Compound  Space group  System  Theory  Remark  Electron effective mass [m0]  observed
orthorhombic CS₂  Pnma, #62  -  r2SCAN+D3(BJ)  doubtful  1.45  -
orthorhombic GaSCl  Amm2, #38  -0.75% biaxial strain in the (001) plane  SCAN+rVV10  -  0.31  -
Li4SiGeS6  P1  -  PBEsol  -  1.24  -
monoclinic Te₂O₂SeS  Pm, #6  -  rev-vdW-DF2  doubtful: it relaxed to a cell whose proportions differ from the given one's by over 8%  0.24  -
orthorhombic C₁₃H₆F₃I₂N  P2₁2₁2₁, #19  at 6 GPa  r2SCAN+D3(BJ)  doubtful: the cell isn't fully relaxed  3.07  -
trigonal Cd₅HgSSe₅  P3m1, #156  -  HLE17  -  0.14  -
C2H8ZnN2O4Te2  P21/c  at 8 GPa  rVV10  doubtful: the cell isn't fully relaxed  1.02  -
Al7PAs4Sb2  R3m  -  r2SCAN+D3(BJ)-ATM  -  0.35  -
triclinic Pb₄H₆Cl₁₀Si₄  P-1, #2  -1.2% uniaxial strain along [100]  rVV10  -  0.74  -
rhodochrosite (MnCO₃)  R-3c, #167  -  LDA  -  1.60  -
triclinic C₂₃H₁₂F₃NO₆S₄  P-1, #2  at 2 GPa  r2SCAN+D3(BJ)  -  4.37  -
wurtzite BP  P6₃mc, #186  +6.75% shear strain between [1-100] and [11-20]  r2SCAN  -  0.31  unstrained BP (zincblende, F-43m): electron mass 0.67 m_e (300 K)